{"compound": "KSr2Cr4P4", "space_group": "I4mm", "method": "r²SCAN+rVV10", "calculated band gap [eV]": 0.00}
{"compound": "chalcopyrite CuGaTe2", "space_group": "I-42d", "method": "HSE06 with spin-orbit coupling", "calculated band gap [eV]": 1.07, "experiment": "band gap 1.2 eV (chalcopyrite, 300 K)"}
{"compound": "AgBe7S16TlZn7", "space_group": "Cm, #8", "method": "r²SCANh", "calculated band gap [eV]": 1.61}
{"compound": "GeN3NaSi", "space_group": "Cc, #9", "method": "HSE06", "calculated band gap [eV]": 4.94}
{"compound": "AsNUZn", "space_group": "R-3m, #166", "method": "HSE06", "calculated band gap [eV]": 0.29}
{"compound": "As4Cu3La3", "space_group": "I-43d, #220", "method": "HSE06", "calculated band gap [eV]": 0.93}
{"compound": "TlBi2GaO6", "space_group": "Pcc2", "method": "HSE06", "calculated band gap [eV]": 2.19}
{"compound": "Ba2O7Pa2", "space_group": "Fd-3m, #227", "method": "HSE06", "calculated band gap [eV]": 2.72}
{"compound": "BeMg2Te4Zn", "space_group": "I-4, #82", "method": "r²SCAN+rVV10", "calculated band gap [eV]": 2.66}
{"compound": "LiMgCoO3", "space_group": "C2/m", "method": "r²SCAN+rVV10", "calculated band gap [eV]": 1.96}
{"compound": "KO6RaSbZr", "space_group": "P4/nmm, #129", "method": "HSE06", "calculated band gap [eV]": 4.81}
{"compound": "B26Be2HfMg3", "space_group": "P1, #1", "method": "HSE06", "calculated band gap [eV]": 1.22}
{"compound": "Ba2SiSr2Te2", "space_group": "I2_12_12_1, #24", "method": "HSE06", "calculated band gap [eV]": 1.12}
{"compound": "Mg3SiTe", "space_group": "R-3m, #166", "method": "an optimally tuned hybrid with spin-orbit coupling", "calculated band gap [eV]": 1.19}
{"compound": "HgZnBeTe3", "space_group": "C2221", "method": "HSE06", "calculated band gap [eV]": 1.97}
{"compound": "BeO2Rb2", "space_group": "P2_1/c, #14", "method": "HSE06", "calculated band gap [eV]": 4.00}